Calculated properties

crystal & system & method & remark & result \\
\hline
the aqueous conversion of [Ru(C6H6NO6)(H2O)2] (octahedral, doublet, ligand bound by 1 amine N and 3 carboxyl O) to [Ru(C6H6NO6)(H2O)3] (octahedral, doublet, ligand bound by 1 amine N and 2 carboxyl O) & balanced by liquid water; ligand, in any protonation state: nitrilotriacetate & LC-ωPBE-D3(BJ)/SMD//B3LYP-D4 with no outer waters & not checked against measurements & standard Gibbs energy change at 25 °C 37.5 kJ/mol \\
the gas-phase dissociation PhCN⁻ → C7H4N (SMILES N#Cc1[c]cccc1) + H⁻ & parent molecule: benzonitrile & ωB97M-V//ωB97X-D3(BJ) & not checked against measurements & dissociation energy at 0 K 4.21 eV \\
Hf$_{0.5}$Zr$_{0.5}$O$_2$:Ce (Pca2₁, Ce on 6.25% of cation sites) & (001) film at +1% biaxial strain, one quasi-random Hf15Zr15Ce2O64 cell, uniform polarization reversal with oxygen crossing the cation planes, through Pbcm & r²SCAN & not checked against measurements & switching barrier 166.6 meV per formula unit; energy of the reversed state relative to the start, with the dopants left in place 0.1 meV per formula unit; spontaneous polarization (half the charge switched along c) 71.7 μC/cm² \\
a-In–Ga–Zn–O with cation ratio In:Ga:Zn = 4:2:3 & O vacancy (charge +1; the missing O was bonded to 1 In, 1 Ga and 1 Zn; nearest metals Ga at 1.7 Å, In at 2.0 Å, Zn at 2.3 Å, In at 3.2 Å and Zn at 3.4 Å) & r²SCAN & not checked against measurements; a learned potential made the glass; this form is never the stable one in HSE06 & standard deviation of the whole ESR pattern from In, Ga and H hyperfine splittings 82.8 mT; standard deviation of the whole ESR pattern from In, Ga and H hyperfine splittings (without the nucleus that adds most) 43.5 mT; participation ratio of the spin (as a share of a cell of about 170 atoms) 0.057 \\
gas-phase dissociation BCl(OMe)⁺ → BCl⁺ + OCH3 & - & ωB97M-V//ωB97X-D3(BJ) & not checked against measurements & dissociation energy at 0 K 7.49 eV \\
ZnO (P63mc) with Sc on 2.78% of the Zn sites (1.2×10²¹ cm⁻³) & periodic array of neutral dopants, at the undoped r2SCAN lattice, no spin-orbit coupling & HSE06 on r2SCAN geometries & not checked against measurements & Fermi level above the conduction band edge (undoped host with as many electrons in rigid bands) 1.175 eV; density of states at the Fermi level (undoped host with as many electrons in rigid bands) 1.9e+21 per eV per cm³ \\
melt-quenched amorphous InGaZnO$_4$ (quench rate 270 K/ps) & In atom (neighbours O at 2.03, 2.18, 2.19, 2.20, 2.23 and 2.28 Å; nearest metal Ga at 3.11 Å; 4.41 Å from the defect) at an O vacancy holding one H (charge 0; as H on metal; the missing O was bonded to 2 In and 1 Ga; nearest metals In at 2.0 Å, Zn at 2.2 Å, Zn at 2.6 Å, Zn at 2.7 Å and Ga at 2.9 Å) & LAK on r2SCAN geometries & a learned potential made the glass; it may ionize in a larger cell & net s spin on the atom (in its PAW sphere) 0.003 electrons; net p spin on the atom (in its PAW sphere) 0.002 electrons; net d spin on the atom (in its PAW sphere) 0.000 electrons \\
initially bare Si0.5Ge0.5(100), with buckled dimers (p(2×2)), after adsorbing 6.5 Br per nm² & removal of one surface atom as GeBr4(g), 1.23 nm² cell & rev-vdW-DF2//r2SCAN+rVV10 & not checked against measurements; an upper bound; one random arrangement of the alloy & removal energy (at the easiest site found, with any ligands taken from the surface) 6.01 eV \\